When an O atom (bonded to 3 In; to 3 In and 1 Zn without the defect; 3.86 Å from the defect) at interstitial H (charge -1; as a hydroxyl; nearest metals Zn at 2.2 Å, Zn at 2.3 Å, In at 2.5 Å, In at 2.6 Å and In at 2.7 Å) in non-crystalline InGaZnO₄ formed by cooling at 270 kelvin per picosecond is calculated with HSE06 on r2SCAN geometries (remark: such values missed their lab check; a learned potential made the glass; metals trap two of the electrons, and in HSE06 such forms are almost never as stable as charge +1; includes a lasting rearrangement of the glass), the quadrupole coupling C_Q of ¹⁷O is 5.70 MHz.